## a-SiO2 terminated by OH at an areal density of 4.1 nm⁻², band of the O-H stretch of hydrogen-bonded OH bonded to Si (one mode per cell) at the reacting site after the step O-H* + O-MoOCl3* → (O)2MoOCl2* + HCl (earlier: MoOCl4 binds at O-H and loses Cl as HCl), simulation cell of 1.5 nm²
rev-vdW-DF2 results
remark: one small patch, and a learned potential made the glass; the product may have lower forms
mean length of the stretching bonds: 0.986 Å